Computed values

compound & system & theory & remark & mean length of the stretching bonds [Å] & Cartesian force constant between the bond's two atoms (along the bond) [eV/Å²] \\
\hline
Si(110) with adsorbed H covering the rest of the surface & band of the symmetric Si-H stretch of SiH3 bonded to Ge (one mode per cell) at the reacting site before the step SiH3* → SiH* + H2(g) (at two bonded surface atoms (Ge-SiH3 and Ge-H)), 1.3 nm² per periodic cell & r2SCAN+rVV10 & - & 1.486 & 16.6 \\
SiO$_{2}$(101) (α-cristobalite, 4.9 single silanols/nm²) & band of the symmetric Ga-C stretch of CH3 bonded to Ga (mixed with the motion of the slab's own bonds; 2 modes per cell) at the reacting site after the step O-H* + GaMe3 → O-GaMe2* + CH4, 1.6 nm² per periodic cell & r2SCAN+rVV10 & the product may have lower forms & 1.947 & 12.8 \\